Calculations on NbMo (space group Pm-3m) with SevenNet-l3i5 (machine-learned potential) yield a bulk modulus of 220 GPa.